First-principles data

At the r²SCAN+rVV10+SOC level, Ta3W2Mo3 [R-3m] shows a density of states within about 0.4 eV of the Fermi level of 0.523 states/eV per atom.